First-principles data

In the lab, ZrO2 (phase not stated) shows an electron affinity of 2.5 eV. We ran r2SCAN meta-GGA on the (010) surface of ZrO2 (space group Pca21) (10.2 Å film) and found that its electron affinity (EA) is 3.50 eV.